Calculated properties

Compound	Space group	Case	Functional	Remark	Result
amorphous Ga-Zn oxide (Ga:Zn = 1:1)	-	O atom (bonded to 1 Ga and 2 Zn; 3.40 Å from the defect) (the higher in coupling of 2 such) at an O vacancy holding one H (charge -1; as H on metal; the missing O was bonded to 1 Ga and 3 Zn; nearest metals Zn at 1.7 Å, Ga at 1.7 Å, Zn at 1.8 Å, Zn at 2.1 Å and Zn at 3.7 Å)	DFT (r2SCAN)	such values missed their lab check; a learned potential made the glass; it may ionize in a larger cell; metals trap two of the electrons	nuclear quadrupole coupling constant C_Q of ¹⁷O 5.01 MHz; asymmetry parameter of the nuclear quadrupole interaction 0.42
rearranged form of amorphous Al2O3 with OH, then modified (added HF: 3.6 per nm²)	-	recoil ejection of AlF from the surface, kick along the outward normal to the group AlF as a whole with ligands that it shared with its neighbours, which has 5 Al-O and 1 F-Al bonds to the surface and whose Al lies 3.63 Å below the highest atom, 1.11 nm² cell at 0 K	r2SCAN molecular dynamics	not checked against measurements; it passes close to another atom; a learned potential made the glass; the threshold for a recoil of one of its atoms alone could be quite different	minimum recoil energy for the Al to leave as AlF(OH) 24.3 eV
a-InGaZnO (In:Ga:Zn = 1:3:2)	-	Zn atom (bonded to 4 O; 2.78 Å from the defect) at interstitial H (charge +1; as a hydroxyl; nearest metals Zn at 2.3 Å, Ga at 2.3 Å, Zn at 2.8 Å, Ga at 2.9 Å and Ga at 3.0 Å)	DFT (r2SCAN)	such values missed their lab check; a learned potential made the glass; includes a lasting rearrangement of the glass	⁶⁷Zn NQCC (C_Q) 32.7 MHz; asymmetry parameter of the nuclear quadrupole interaction 0.65
AlSb (F-43m) at 6.25% Zn occupancy of the Al site (1.1×10²¹ Zn atoms per cm³)	-	non-SOC calculation, ordered array of charge-neutral dopants, undoped r2SCAN+rVV10 cell parameters	HSE06 on r2SCAN geometries	this method missed its lab check	computed energy gap change of the dopant-free host with an equal number of holes in a homogeneous neutralizing background 0.010 eV; hole optical effective mass (undoped host, same hole concentration, jellium background) 0.437 m0; unscreened ħω_p (undoped host, same hole concentration in jellium) 1.84 eV
ferroelectric lithium metatantalate	-	Au at an interstitial site (Au<sub>i</sub>)	hybrid DFT (HSE06)	a lower state may be missing; spin-orbit coupling matters here, and is left out; a less sure level; less sure for a partly filled d or f shell; a charge may not be stable; the host's gap is unsure; the guest may have taken a host atom's site; this method missed its lab check	E(+4/+3) - E<sub>VBM</sub> 1.83 eV; E<sub>CBM</sub> - E(+4/+3) 3.60 eV
monolayer of NbOI<sub>2</sub>-structured NbOFCl with its F above and its Cl below	-	with no polar displacement, on the polar form's lattice	r2SCAN+rVV10	not checked against measurements	total energy minus that of the polar form 11.91 meV per 8-atom cell
rhombohedral LaAlO3	-	substitutional Bi impurity at the Al site, total magnetization (μB): 1 for q = +1, 0 for q = 0	hybrid DFT (HSE06)	one charge is never the lowest (negative U); such values missed their lab check	Franck–Condon energy E<sub>FC</sub> in final charge state +1, from the ground-state geometry of initial charge state 0 1.22 eV; Huang-Rhys parameter for charge state +1, from the relaxed geometry of charge state 0 48; effective harmonic phonon energy of the q = +1 potential energy curve in the +1/0 configuration coordinate diagram 20 meV; Franck–Condon energy E<sub>FC</sub> in final charge state 0, from the ground-state geometry of initial charge state +1 1.20 eV; Huang-Rhys parameter for charge state 0, from the relaxed geometry of charge state +1 38; effective harmonic phonon energy of the q = 0 potential energy curve in the +1/0 configuration coordinate diagram 25 meV
Ga dangling bond back-bonded to three N atoms near the interface of Si<sub>3</sub>N<sub>4</sub> on the polar faces of GaN	-	0.6 Å into the GaN from interface 1, the Ga face, (0001), of GaN against Si3N4, total charge 0, reaction: Ga• + H2 → Ga-H + H	LC-ωPBE	one path at one site in one model; not checked against measurements	reaction energy ΔE<sub>r</sub> with non-interacting reactants and non-interacting products 1.01 eV
m-hafnium(IV) oxide	-	Hf-site Sn paired with Hf-site W (Sn<sub>Hf</sub>–W<sub>Hf</sub>), charge -2, spin 1, about C1 symmetry, nucleus: W with 7 O at 1.97 to 2.21 Å, part of the defect and with the most spin	hybrid DFT (HSE06)	-	integrated spin magnetization in the atom's Voronoi volume 1.492 electrons; s-projected spin magnetization within the atom's PAW sphere 0.070 electrons; p contribution to the site's PAW-sphere spin magnetisation 0.005 electrons; d-orbital spin population in the atom's PAW sphere 1.417 electrons; N<sub>f</sub>↑ − N<sub>f</sub>↓ in the atom's PAW sphere 0.001 electrons
TaC	Fm-3m	free-standing 0.6 nm diameter [110] nanowire, 8 atoms per repeat, as Ta4C4	PBEsol on rescaled r2SCAN geometries	-	electronic DOS per atom at the Fermi energy (smearing applied, Fermi energy in the bandgap) 0.168 states/(eV atom)
α-cristobalite SiO2(101) with 4.9 single silanols per nm²	-	band of the rock of CH3 bonded to Si (mixed with the bend of OH bonded to Si; the highest in wavenumber of 3 such; 4 modes per cell) at the reacting site after the step O-H* + SiMe3(NMe2) → O-SiMe3* + HNMe2, 1.6 nm² cell	r2SCAN+rVV10	such values missed their lab check in r2SCAN+rVV10; the product may have lower forms	position of the band's lowest-lying mode in the harmonic approximation 852 1/cm; maximum harmonic wavenumber among the band's modes 893 1/cm; harmonic wavenumber for polarization perpendicular to the surface 892 1/cm; IR frequency in the harmonic approximation, with the E-field along the surface 871 1/cm
Si atom occupying an Zr site in amorphous Ni<sub>50</sub>Zr<sub>50</sub>	-	avg. over sites	PBEsol on r2SCAN geometries	not checked against measurements; a learned potential made the glass; some hops differ from the host atom's; only 1 site gave a value; sites were chosen for an easy hop of the host's atom	binding energy to a neighboring Zr vacancy (positive = attractive) -0.02 eV
clean wz-ZnO(10-10) surface	-	surface Zn atom (bonded to 3 O, and to Cl of the adsorbate; level with the adsorbate-free surface's top heavy atom; one of 3 alike) beside the adsorbed product of the step SiCl3* → SiCl2* + Cl* (earlier: Si2Cl6 dissociates at its bond to SiCl3; SiCl3 = trichlorosilyl), areal coverage of 0.75 per square nanometer	PBEsol ΔSCF on r2SCAN+rVV10 geometries	its lab check passed, but had no case like this; its calibration, in a metal, may not carry over; the product may have lower forms	Zn 2p3/2 binding energy (referenced to the vacuum level of the adsorbate-free surface, calibrated to one measured line) 1026.28 eV
H<sub>2</sub>O_ad + I_ad → HI_ad + OH_ad on HfSi(210) (Si-terminated, b < c < a)	-	-	optB88-vdW//rev-vdW-DF2	not checked against measurements	ΔE<sub>rxn</sub> (species adsorbed separately) 0.75 eV
disilicon dinitride oxide	Cmc2<sub>1</sub>	Si-site Ni (Ni<sub>Si</sub>), charge -1, spin 3/2, about C1 symmetry, nucleus: O with 1 Si at 1.59 Å and 1 Ni at 1.78 Å, 1.78 Å from the atom with the most spin	PBEsol on HSE06 geometries	-	isotropic part of the ¹⁷O hyperfine tensor -21.5 MHz; anisotropic part b of the ¹⁷O hyperfine interaction (A∥ = a<sub>iso</sub> + 2b) -5.07 MHz; oxygen-17 quadrupole coupling constant (QCC) -3.42 MHz; integrated spin magnetization in the atom's Voronoi volume 0.240 electrons
the aqueous cleavage of the Si-H bond of Si(SiH3)3-H (a cluster model of silicon) by HF2⁻	-	4 further explicit waters, etchant at 1 mol/L, an alternative to the lowest path found, direct path with no adduct	r2SCAN-D4/SMD//B3LYP-D4	this method missed its lab check	overall free-energy barrier ΔG‡ (25 °C, largest climb from the reactants or any earlier minimum) 86.3 kJ/mol